Simulation summary

Within DFT-PBEsol, a cluster of 5 Cu atoms on α-cristobalite SiO2(101) with 4.9 surface Cl per nm² (unreacted with the surface) (remark: the same calculation in r2SCAN+rVV10 missed its lab check; the program warned about an electronic state; the flat form isn't level) is found to have an energy of the heaped or upright form less the flat-lying form of -0.48 eV. The etch step *AlF3 + HF(g) → *AlF3-F + H (on 1 O) (HF splitting its H-F bond) on fluorinated α-Al2O3(1-102), with 8.2 terminal F and 8.2 bridging F per nm² (1.22 nm² slab model) was studied in HSE06-D3(BJ)//r2SCAN+rVV10 (remark: the surface is metastable, as it has a lower form), where its calculated band gap of the thin slab before the reaction step, including surface states equals 7.52 eV, its slab valence band maximum (VBM) including surface states, relative to vacuum, before reaction equals -12.47 eV and its E_LUMO − E_vac of the slab before reaction equals -4.95 eV. Within hybrid DFT (HSE06), hydrogen-occupied oxygen vacancy (one H) in a-In-Ga-Zn-O, metal atomic ratio In:Ga:Zn = 10:1:1 (site with 3 In neighbours, averaged over 5 sites) (remark: a learned potential made the glass; not checked against measurements; leaves out levels buried in the valence band; some of its traps are shallow in r2SCAN, and may ionise in a larger cell) is found to have an occupied defect Kohn–Sham eigenvalue relative to the CBM, charge -1 of -0.42 eV. Within r2SCAN+rVV10, zinc-blende-type AlN alloyed with In at a cation fraction of 4.17% (zero stress, one Al46In2N48 special quasirandom structure (SQS)) is found to have a cell volume per cation of 21.15 Å^3. Within DFT (r2SCAN), an O atom (bonded to 2 Ga and 1 Zn; 2.96 Å from the defect) at an O vacancy holding one H (charge +1; as H on metal; the missing O was bonded to 2 Ga and 1 Zn; nearest metals Ga at 1.8 Å, Zn at 2.0 Å, Ga at 2.5 Å, Zn at 3.1 Å and Ga at 3.3 Å) in amorphous Ga-Zn oxide (Ga:Zn = 2:1) (remark: such values missed their lab check; a learned potential made the glass; the sign means little, as η is near 1) is found to have a NQCC C_Q for ¹⁷O of 4.94 MHz and a quadrupolar asymmetry of 0.96. Within r2SCAN+rVV10, tricarbonyl(trimethylenemethane)ruthenium adsorbed on a full inhibitor layer of ethanol (bound by EtOH → C2H5O* + ½ H2; 5.9 per nm²) on bare Mo(110) surface (slab cell with a surface area of 1.54 nm²) (remark: it binds more strongly between the inhibitors) is found to have a d(C_mol···H_inh), shortest of 2.76 Å, a Ru height of the precursor above the pristine layer's top heavy atom of 3.3 Å and a Q_Bader(adsorbate) of -0.02 e. Within CCSD(T)//ωB97X-D3(BJ), gas-phase LaI2(OH) fragmenting into LaI(OH) and atomic iodine (remark: not checked against measurements) is found to have a dissociation energy at 0 K of 3.89 eV. Within optB88-vdW//rev-vdW-DF2, the reaction Ni(dmap)* + H* → Ni* + Hdmap* on Ni(111) (Hdmap: 1-dimethylamino-2-propanol, dmap: 1-dimethylamino-2-propoxide) (remark: the same calculation in rev-vdW-DF2 missed its lab check) is found to have an activation energy Ea (reference: reactants adsorbed separately) of 1.72 eV. Within DD-RSH-CAM, Cd_Ta in B-tantalum(V) oxide is found to have a distance between Cd and its nearest neighbor O in the +3 charge state of 2.07 Å, a magnitude of the Cd displacement from its lattice site for defect charge +3 of 0.19 Å, a distance between Cd and its nearest neighbor O in the +2 charge state of 2.10 Å, a magnitude of the Cd displacement from its lattice site for defect charge +2 of 0.36 Å, a distance between Cd and its nearest neighbor O in the +1 charge state of 2.12 Å and a magnitude of the Cd displacement from its lattice site for defect charge +1 of 0.19 Å. Within r2SCAN ΔSCF, an In atom (with a share of the trapped electrons; neighbours O at 2.20, 2.23 and 2.25 Å; nearest metal Zn at 2.69 Å; 4.03 Å from the defect) at interstitial H (charge -1; as a hydroxyl; nearest metals Zn at 2.5 Å, Ga at 2.8 Å, In at 2.9 Å, Zn at 3.0 Å and Ga at 3.1 Å) in non-crystalline InGaZnO4 formed by cooling at 270 kelvin per picosecond (remark: not checked against measurements; a learned potential made the glass; metals trap two of the electrons, and in HSE06 such forms are almost never as stable as charge +1; includes a lasting rearrangement of the glass; without the cell's charged background, about 0.2 eV higher per unit of positive charge) is found to have an In 3d BE shift vs. mean In BE of the defect-free film of -0.23 eV. the reaction SnI4(g) + e⁻ → SnI3⁺(g) + I(g) + 2e⁻ was studied in B2GP-PLYP-D3(BJ)//ωB97X-D3(BJ) (remark: not checked against measurements), where its thermodynamic threshold energy at 0 K equals 9.93 eV. perovskite CaTiO3 with 2 Ga for Ti and 1 O vacancy in 8 formula units (lowest arrangement found, stress-free, space group Pm, pseudocubic axes a ≤ b ≤ c, single domain at 0 K and fixed strain) was studied in r2SCAN+rVV10 with PBEsol's Born charges and ε∞ (remark: this method missed its lab check; functionals disagree over twofold along one direction; the cell is polar, so this may be a frozen ferroelectric's response; r2SCAN+rVV10 overestimates undoped CaTiO3's permittivity), where its mean zero-frequency dielectric permittivity ε(0) equals 118, its εa(0) equals 80.5, its static permittivity εb equals 77.3 and its c-axis static κ equals 197. An O atom (neighbours Ga at 1.89 Å (which has 5 O), In at 2.03 Å (4 O), In at 2.17 Å (5 O); 2.61 Å from the defect) at an O vacancy (charge +2; the missing O was bonded to 4 In; nearest metals In at 2.4 Å, Ga at 2.4 Å, In at 2.6 Å, In at 2.7 Å and In at 2.7 Å) in amorphous In-Ga-Zn oxide (In:Ga:Zn = 3:1:1) was studied in r2SCAN with half a core hole (remark: such values missed their lab check; a learned potential made the glass; the structure isn't a minimum in HSE06), where its shift in the O K-edge absorption threshold with respect to the same atom without the defect equals -0.33 eV and its O K-edge XAS spectral centroid relative to that of the same atom in the absence of the defect equals -0.26 eV. Within optB88-vdW//rev-vdW-DF2, the reaction CCHCH2CO* → CCHCHCO* + H* on Ru(0001) (remark: not checked against measurements) is found to have a ΔE of reaction with adsorbates at infinite separation of -0.35 eV. nitrogen vacancy near the Si3N4/Si(001) interface (2.1 Å from interface 1 in a-Si3N4, coordinated by 3 Si) was studied in TASK (remark: one site in one model; the same calculation in HSE06 missed its lab check), where its U_eff (q = 0) equals 0.77 eV. Within ωB97M-V//ωB97X-D3(BJ), the reaction AsH2⁺(g) → AsH(g) + H⁺(g) (remark: not checked against measurements) is found to have a dissociation energy (T = 0 K) of 7.08 eV. Sc3NiSi3 in C2/m (crystal structure from r2SCAN, cell edges b, a, c in order of increasing length) was studied in r2SCAN + Boltzmann transport with a constant mean free path (remark: not checked against measurements), where its transverse Lorentz-force magnetoresistance Δρ/ρ (mean over three axes, B × MFP = 100 T nm) equals 1.9 %, its transverse Lorentz-force magnetoresistance Δρ/ρ (mean over three axes, B × MFP = 1000 T nm) equals 46 %, its longitudinal orbital MR (three-axis average, field × mean free path = 100 T nm) equals 1.1 % and its longitudinal orbital MR (three-axis average, field × mean free path = 1000 T nm) equals 28 %. The reaction [C2H3O2]* + MoO2Cl2 → Cl* + [C2H3O2]MoO2Cl* at a full inhibitor layer of acetic acid (bound by AcOH → C2H3O2* + ½ H2; 6.8 per nm²) on bare Co(0001) (1.47 nm² cell, gas at 10 Pa) was studied in transition-state theory on optB88-vdW//r2SCAN+rVV10 (remark: not checked against measurements; no saddle was found; the adsorbed precursor is ionized, so this holds only at about one per cell; the product can fall back, so it assumes a further step that takes 1 s; the products lie above the transition state; with estimated vibrations), where its log10 of net reaction events per site per second at 250 °C, disregarding competing reactions equals -11.2, its log10 of net reaction events per site per second at 400 °C, disregarding competing reactions equals -11.7 and its log10 of net reaction events per site per second at 550 °C, disregarding competing reactions equals -12.0. gaseous c-C4H3F5 (name: 1,1,2,2,3-pentafluorocyclobutane) was studied in ωB97M-V//ωB97X-D3(BJ) (remark: not checked against measurements; the ion is at best metastable), where its adiabatic electron affinity EA_ad (pronounced bond stretching in the anion) equals -0.40 eV and its vertical detachment energy of the anion (strongly elongated geometry) equals 2.81 eV. An O atom (neighbours In at 2.09 Å (which has 6 O), Zn at 2.15 Å (5 O), In at 2.21 Å (6 O), In at 2.29 Å (6 O)) in amorphous oxide with a metal composition of In:Ga:Zn = 3:1:2 (defect-free quenched configuration #7) was studied in LAK ΔSCF on r2SCAN geometries (remark: not checked against measurements; a learned potential made the glass), where its O 1s BE shift vs. mean O BE of the defect-free film equals -0.47 eV. the gas-phase reaction TaF4(NH2) → TaF4 + NH2 was studied in ωB97M-V//PBE0-D3(BJ) (remark: not checked against measurements), where its reaction enthalpy for bond cleavage at 298 K equals 406.6 kJ mol⁻¹, its ΔG (298 K, 1 bar) equals 357 kJ mol⁻¹, its ΔG (500 K, 1 bar) equals 323 kJ mol⁻¹ and its ΔG (700 K, 1 bar) equals 290 kJ mol⁻¹. Within ωB97M-V/SMD//B3LYP-D4 with no outer waters and a literature proton hydration energy, the loss of H⁺ and H2O from [Ce(C2H4NO2)(H2O)7]²⁺ to give [Ce(C2H4NO2)(OH)(H2O)5]⁺ in aqueous solution (ligand, in any protonation state: glycinate) (remark: this method missed its lab check; the method's mean absolute error on like measurements is 4.1 log units) is found to have an acid dissociation constant (pKa) at 25 °C of 7.2 and a ΔrG⦵(25 °C) of 41.2 kJ mol⁻¹. Within scalar-relativistic LDA, a single gas-phase pair of neutral Zn and Nb atoms (energies in the center-of-mass system, collision at zero impact parameter, lowest state found) (remark: not checked against measurements) is found to have a r_min(E = 1000 eV) of 0.607 Å and a r_min(E = 3000 eV) of 0.4294 Å. Within r2SCAN+rVV10, a short-circuited Ru(0001)/Hf0.5Zr0.5O2(111)/Ru(0001) capacitor with a polar Pca2_1 film (6 cation planes thick, ordered alloy, hcp Ru strained to fit the film, abrupt single-domain model, polarization counted from cubic fluorite, with Ta in place of all the outermost cations and 1/2 O added for each outermost cation at its top interface, polarized toward the top interface) (remark: not checked against measurements; the film became distorted at an interface) is found to have an out-of-plane polarization Pz of the film's central structure, evaluated at zero field with cubic fluorite as the reference of 25.3 μC/cm2, a mid-film electric displacement of 23.9 μC/cm2, an out-of-plane strain at the film center relative to bulk with the same in-plane lattice parameters of 0.3 % and an average out-of-plane polar displacement of cations relative to anions in the bulk of 0.17 Å.